Formula & Symmetry & Method & Remark & Lead of the best antiparallel order over parallel spins by the RPA [meV per magnetic atom] \\
\hline
orthorhombic samarium chromite & Pnma & derived from the RPA on the spins' coupling (on r²SCAN+U's orbitals) & - & 41 \\
monoclinic NiH6C4O6 & P21/c & derived from the RPA on the spins' coupling (on r²SCAN+U's orbitals) & - & 7.9 \\
monoclinic MnSr2TeO6 & P21/c & derived from the RPA on the spins' coupling (on r²SCAN+U's orbitals) & - & 16 \\
trigonal MnZnS2 & P3m1 & derived from the RPA on the spins' coupling (on r²SCAN+U's orbitals) & - & 71 \\
tetragonal Co2La2O3Te2 & I4/mmm & derived from the RPA on the spins' coupling (on r²SCAN+U's orbitals) & - & 28 \\
monoclinic V3ZrO9 & Cc & derived from the RPA on the spins' coupling (on r²SCAN+U's orbitals) & too small to rank the orders & 0.5 \\
monoclinic Ni(NH3)2C2O4 & C2/c & derived from the RPA on the spins' coupling (on r²SCAN+U's orbitals) & - & 7.1 \\
monoclinic V4NaO8 & Cm & derived from the RPA on the spins' coupling (on r²SCAN+U's orbitals) & too small to rank the orders & -1.8 \\
monoclinic VB2O4 & C2/c & derived from the RPA on the spins' coupling (on r²SCAN+U's orbitals) & - & 270 \\
Co3(AsO4)2·8H2O & C2/m & derived from the RPA on the spins' coupling (on r²SCAN+U's orbitals) & too small to rank the orders & 1 \\
monoclinic VZrO4 & P2/c & derived from the RPA on the spins' coupling (on r²SCAN+U's orbitals) & too small to rank the orders & 2 \\
olivine ferric phosphate & - & derived from the RPA on the spins' coupling (on r²SCAN+U's orbitals) & - & 47 \\